DFT results

Calculations on Be₄FeMn [P3̄m1, no. 164] with DFT-r2SCAN yield a bulk modulus of 133 GPa.